Simulation summary

crystal & symmetry & case & method & remark & result \\
\hline
(111) orthorhombic TmNiC2 surface & Amm2, #38 & - & RPBE & - & adsorption energy of H by RPBE -1.21 eV \\
(110) cubic Ga32As31 surface & P-43m, #215 & - & RPBE & relaxed again to a volume 9% larger than its try's & adsorption energy of H by RPBE -0.42 eV \\
(001) monoclinic Pd5Hg surface & C2/m, #12 & slab: large & RPBE & relaxed again to a volume 12% larger than its try's & adsorption energy of H by RPBE -0.11 eV; adsorption energy of S by RPBE -0.31 eV; adsorption energy of H less that of S by RPBE 0.20 eV \\
(011) orthorhombic Sr3O2Te surface & Immm, #71 & - & RPBE & - & adsorption energy of H by RPBE 0.40 eV \\
orthorhombic ZrOs2Si2 & Pbca, #61 & - & RPBE & −0.76 eV on another face & adsorption energy of H by RPBE -0.40 eV \\
(110) C11b NbSi2 surface & - & slab: large & RPBE & - & adsorption energy of H by RPBE -0.05 eV \\
(001) tetragonal W8ReAl2Si6 surface & I4mm, #107 & - & RPBE & - & adsorption energy of H by RPBE -0.66 eV \\
Mg2HgCdS4 & I-42m & (102) surface & RPBE & - & adsorption energy of H by RPBE 0.75 eV \\